DFT results

According to RPBE, the Cu8Si (301) surface (space group No. 139) (remark: on (301), nearest to Cu) has a RPBE activation energy for O2 dissociation from the gas phase of 0.13 eV.
According to DFT-r2SCAN, the (100) surface of Zr4RuTe4 (space group I4/m) has a surface formation energy of 0.60 J m-2.